Simulation summary

PBEsol on r2SCAN+rVV10 geometries gives a parallel-plate capacitor of wurtzite-type Al₀.₆₇Sc₀.₃₃N(0001) with both Pt(111) plates grounded (8 cation planes thick, ordered alloy with zigzag chains of the rarer cation, fcc Pt strained to fit the film, abrupt single-domain model, with Mo in place of the metal of the electrode's first plane at its top interface) (remark: not checked against measurements; an electrode reconstructed) a difference in electron barrier height averaged over both contacts (upward minus downward polarisation) of 0.09 eV and a [E(P↑) − E(P↓)]/A of 2.40 J m⁻².
optB88-vdW//rev-vdW-DF2 gives the reaction N2H4* + O* → NH2NH* + OH* on Ru(0001) precovered with 5.9 O per nm² (1.02 nm² cell) (remark: not checked against measurements) a reaction energy E_rxn, non-interacting separate adsorbates of -0.08 eV.
r2SCAN+rVV10 predicts that the band of the O-H stretch of hydrogen-bonded OH bonded to Ga and In (one mode per cell) at the reacting site after the step O-MoO2Cl* + H2O → O-MoO2(OH)* + HCl (earlier: MoO2Cl2 binds at O-H and loses Cl as HCl) on amorphous InGaZnO4 with 6.9 OH per nm² (1.2 nm² cell) (remark: such values missed their lab check in r2SCAN+rVV10; one small patch, and a learned potential made the glass; the product may have lower forms; rough for a hydrogen-bonded group) has an anharmonicity-corrected wavenumber (Morse model) of 3389 cm-1.
r2SCAN ΔSCF on HSE06 geometries gives an Al atom (bonded to 5 O at 1.81 to 2.00 Å; 2.7 Å from the defect's centre; 0.2 Å into the amorphous Al2O3 from the interface) at an O vacancy (charge +2; 0.5 Å into the amorphous HfO2 from the interface) in a stack of amorphous HfO₂ film on amorphous Al₂O₃ (remark: atoms' shifts narrowly missed their lab check; one small model of the interface; includes a wider rearrangement of the stack; atoms move off their sites; the frozen core made Al's shifts 12% off in test molecules) an Al 2p CLS vs. the same atom with the defect absent of 0.20 eV.
HSE06 on r2SCAN geometries predicts that an O atom (bonded to 1 In and 3 Zn; 3.83 Å from the defect) at interstitial H (charge +1; as a hydroxyl; nearest metals Zn at 2.3 Å, Zn at 2.4 Å, Ga at 2.5 Å, Zn at 2.6 Å and Ga at 2.7 Å) in a-InGaZnO (In:Ga:Zn = 1:3:6) (remark: such values missed their lab check; a learned potential made the glass; the sign means little, as η is near 1) has a ¹⁷O quadrupole coupling constant (C_Q) of -2.99 MHz.
HSE06 on r2SCAN geometries gives a Ga atom (neighbours O at 1.81, 1.88 and 2.11 Å; H at 1.63 Å; nearest metal Ga at 2.63 Å; 1.62 Å from the defect) at an O vacancy holding one H (charge 0; as H on metal; the missing O was bonded to 3 Ga; nearest metals Ga at 1.6 Å, Ga at 1.9 Å, Ga at 2.3 Å, In at 3.3 Å and In at 3.7 Å) in amorphous In-Ga oxide (In:Ga = 1:2) (remark: not checked against measurements; a learned potential made the glass; it may ionize in a larger cell; this method's Ga and In couplings were 30 to 70% too small in two measured radicals; the isotropic part lacks core polarization; this form is never the stable one in HSE06) a ⁶⁹Ga Fermi-contact hyperfine constant of 266 MHz, a ⁶⁹Ga hyperfine tensor eigenvalue closest to zero of 229 MHz, a ⁶⁹Ga HFC tensor principal value of intermediate magnitude of 233 MHz and a largest-magnitude principal value of the ⁶⁹Ga hyperfine tensor of 336 MHz.
HSE06 predicts that Co on Si's site in Si2N2O (space group Cmc21) (charge -1, spin 2, about C1 symmetry, nucleus: Si with 1 O at 1.63 Å and 3 N at 1.68 to 1.74 Å, 3.06 Å from the atom with the most spin) (remark: the isotropic part lacks core polarization) has a weakest principal silicon-29 hyperfine coupling of -1.23 MHz, a ²⁹Si principal hyperfine coupling constant (intermediate in magnitude) of -1.86 MHz and a largest-magnitude principal component of A(²⁹Si) of -3.29 MHz.
r2SCAN predicts that Co at the Mo(110)/TiN(111) coincidence interface with N-terminated TiN (one solute atom per 0.98 nm², matched at 14:13 surface cells, rotated by 0.8°, TiN strained by 0.2% and -2.7%) (remark: this method missed its lab check; an idealized interface, with no sites tried inside the TiN; the fracture surfaces are metastable) has a Rice-Wang change in work of separation per solute atom, solute on the Mo fracture surface (negative if embrittling) of -0.66 eV and a change in work of separation per unit area (solute on the Mo fracture surface) of -0.11 J m⁻².